Simulation summary

1. Zn2CaF6 (No. 62): r²SCAN K0 96 GPa